Computed values

formula  space group  functional  theoretical E_g [eV]  experiment
Li4Ni5O10  P-1  HSE06 hybrid DFT  2.1  -
BSe2  P21/c  HSE06 hybrid DFT  2.6  -
NaYBr4  P2/m, No. 10  r²SCAN+rVV10  3.7  -
Ba2CdBr6  P21/c, No. 14  r²SCAN+rVV10  4.0  -
BaIn2Sn  P21/m, No. 11  r2SCAN meta-GGA  0.0  -
C16H8Ag2F6N2O4  C2/c, No. 15  HSE06 hybrid DFT  2.4  -
Ca2Pd4AuGa3  P-4m2  r2SCAN meta-GGA  0.0  -
Ba2FeInO5  Cmc21  HSE06 hybrid DFT  3.9  -
ScInO3  P63/mmc, No. 194  HSE06 hybrid DFT  3.9  -
weberite-type Ag2ZnFeF7  -  r²SCAN+U  1.5  -
vanadium(IV) oxide  C2/m, No. 12  GW (G₀W₀@r²SCAN)  0.6  VO2 (monoclinic): band gap 0.7 eV (semiconducting phase below 68 C)
Zn2SnF6  P-31m, No. 162  HSE06 hybrid DFT  4.5  -